Computed values

Task: estimate the r2SCAN+D3(BJ) result for TeBr2 (P42/mnm).
Answer: E_f -0.32 eV per atom

Q: What does SevenNet-l3i5+D3(BJ) (machine-learned potential) give for ordered GaTe0.5Se0.5 (P-3m1) (P-3m1 ordering, 15% unlike pairs)?
A: The E_f is -0.41 eV per atom.